Task: estimate the a mean-field microkinetic model on optB88-vdW//rev-vdW-DF2 (worse than guessing on published processes) result for thermal ALD of Mo on Mo(321) from MoO2Cl2, then HCOOH (doses: 10 Pa for 2 s then 100 Pa for 10 s, with 5 s purges) (remark: this model missed its lab check; every site acts as a step edge in the model; saturation is unsure, as dense layers rebuild the surface; no growth of Mo, with solid MoO2 favoured; that may be false, as this functional puts deposition too far uphill).
Answer: net Mo growth per cycle (100 °C) 0.00 atoms/nm², net Mo growth per cycle (200 °C) 0.00 atoms/nm², net Mo growth per cycle (300 °C) 0.00 atoms/nm² and net Mo growth per cycle (400 °C) 0.00 atoms/nm²

Task: estimate the a mean-field microkinetic model on rev-vdW-DF2 (worse than guessing on published processes) result for thermally activated (plasma-free) ALD of Mo₃Si on Mo₃Si(110) with Si termination, half-cycles in the order MoCl₅, SiH₂I₂ (doses: 10 Pa for 2 s then 100 Pa for 10 s, with 5 s purges) (remark: this model missed its lab check; some by-products' volatility is assumed; by-products leave only because the model's crowding weakens their binding; self-limited growth, off the film's composition; the amount may depend on the film's assumed reach).
Answer: net Mo growth per cycle (300 °C) 1.9 atoms/nm² and net Si growth per cycle (300 °C) 3.8 atoms/nm²